r²SCAN predicts that an O atom (bonded to 1 In and 3 Zn; 3.07 Å from the defect) at an O vacancy holding one H (charge +1; as H on metal; the missing O was bonded to 1 In, 1 Ga and 2 Zn; nearest metals Zn at 2.1 Å, Ga at 2.1 Å, In at 2.1 Å, Zn at 2.3 Å and Zn at 3.3 Å) in amorphous form of InGaZnO4 (remark: such values missed their lab check; a learned potential made the glass) has a ¹⁷O quadrupolar coupling constant C_Q of 3.03 MHz and a quadrupole asymmetry parameter η of 0.17.
LAK on r²SCAN geometries predicts that an O atom (bonded to 3 In; 2.26 Å from the defect) at an O vacancy (charge +2; the missing O was bonded to 3 In and 1 Zn; nearest metals In at 2.4 Å, In at 2.4 Å, In at 2.5 Å, Zn at 2.5 Å and Zn at 3.2 Å) in amorphous In-Ga-Zn oxide (In:Ga:Zn = 4:1:1) (remark: such values missed their lab check; a learned potential made the glass) has a ¹⁷O quadrupolar coupling constant C_Q of 4.08 MHz.